Computed values

| Compound | Space group | System | Theory | Remark | Result |
|---|---|---|---|---|---|
| trigonal V4CP2N | P-3m1 | - | PBEsol | without LO-TO splitting | top zone-centre optical mode 670 cm-1 |
| orthorhombic InGa2Al2N5 | Imm2 | - | LDA | - | m_e* 0.20 m0 |
| Zr2TaNbO8F2 | P2 | +2.25% biaxial strain in the (001) plane, other dimensions held | r2SCAN | without LO-TO splitting | top zone-centre optical mode 880 cm-1 |
| triclinic AgCuIn2SeSTe2 | P1 | - | r2SCAN | - | mean nearest-neighbour (NN) distance of sulfur for a coordination number of 4 2.478 Å |